crystal  symmetry  functional  birefringence at 589 nm  refractive index at 589 nm  calculated height of the onset of absorption above the band gap [eV]
Ga2Te3  Cc  an independent-particle absorption spectrum (r2SCAN, shifted to HSE06's gap)  0.365  3.85  0.37